{"formula": "aqueous cleavage of the Si-O bond of Si(OH)F2-OH by OH⁻", "case": "3 further explicit waters, etchant at 1 mol/L, associative path", "xc": "LC-ωPBE-D3(BJ)/SMD//B3LYP-D4", "remark": "this method missed its lab check", "Gibbs energy barrier at 25 °C (largest rise from the reactants or any minimum reached first) [kJ/mol]": 72.9, "log10 of the Eyring rate per bond in s⁻¹ (25 °C, 1 mol/L of etchant)": 0.0}
{"formula": "Ta atom occupying an W site in amorphous W2N", "case": "mean over sites", "xc": "RPBE on r²SCAN geometries", "remark": "not checked against measurements; a learned potential made the glass; some hops don't start from their lowest state; sites were chosen for an easy hop of the host's atom", "barrier to hop into a neighbouring W vacancy [eV]": 1.21}
{"formula": "thermal ALD of NiSi on Ni/Si-terminated NiSi(111) from Ni(iPr-amd)2, then Si2Cl6, then H2", "case": "doses: 10 Pa for 2 s then 100 Pa for 10 s then 100 Pa for 10 s, with 5 s purges, iPr-amd: N,N'-diisopropylacetamidinate", "xc": "a mean-field microkinetic model on r²SCAN+rVV10//rev-vdW-DF2 (worse than guessing on published processes)", "remark": "this model missed its lab check; growth from the precursor alone may be false; the precursor already loosens a ligand as it lands; the model has no sink for the precursor's carbon, so any that stays limits growth; no growth of NiSi, with solid C favoured; that may be false, as this functional puts deposition too far uphill; not yet steady; deposition starts late, within 200 more cycles", "net Ni growth per cycle (400 °C) [atoms/nm²]": 0.099, "net Si growth per cycle (400 °C) [atoms/nm²]": 0.00}
{"formula": "amorphous mixed oxide of indium, gallium and zinc in the atomic proportions 1:3:6", "case": "Ga atom (bonded to 5 O at 1.88 to 2.10 Å), defect-free, quenched sample 2", "xc": "HSE06 on r²SCAN geometries", "remark": "such values missed their lab check; a learned potential made the glass; the sign means little, as η is near 1", "quadrupole coupling C_Q of ⁷¹Ga [MHz]": -20.1}
{"formula": "hydroxylated monoclinic ZrO2(-111), with 4.5 bridging OH per nm²", "case": "tetrakis(dimethylamido)hafnium adsorbed on a full inhibitor layer of (dimethylamino)trimethylsilane (bound by SiMe3(NMe2) + H* → SiC3H9* + C2H7N; 3.0 per nm²), less one molecule per cell,, 1.33 nm² cell", "xc": "transition-state theory on HSE06-D3(BJ)//r²SCAN+rVV10", "remark": "not checked against measurements; with estimated vibrations", "log10 of the rate constant of molecular desorption in s⁻¹ (150 °C)": 11.5}
{"formula": "gas-phase reaction WCl5 + Si(OCH3)(OSiH3)3 → W(CH3O)Cl4 + SiCl(OSiH3)3", "case": "second reactant: a molecular model of a methoxy group; surface modeled: silica", "xc": "ωB97M-V//ωB97X-D3(BJ)", "remark": "not checked against measurements; strong spin-orbit coupling is left out", "activation enthalpy at 298 K (from separated reactants, doublet path) [kJ/mol]": 11.6}
{"formula": "reaction Ta(HN(CH3)2)(N(CH3)2)2N* → Ta(N(CH3)2)2N* + HN(CH3)2* on N-terminated ε-TaN(10-11)", "xc": "optB88-vdW//rev-vdW-DF2", "remark": "this method puts whole depositions too far uphill", "reaction energy (each species adsorbed separately) [eV]": -1.26}
{"formula": "Al(acac)Cl adsorbed on Al/Rh-terminated RhAl(110)", "case": "acac: acetylacetonate", "xc": "rev-vdW-DF2", "remark": "this method missed its lab check", "formation energy (against Al(s), CH4(g), H2O(g), HCl(g) and H2(g)) [eV]": 0.46}